DFT results

r2SCAN meta-GGA predicts that RuYSi2 [P2_1/m] has an enthalpy of formation of -0.90 eV/atom.
r2SCAN+rVV10 gives PbBr4 [P-1] an enthalpy of formation of -0.59 eV/atom.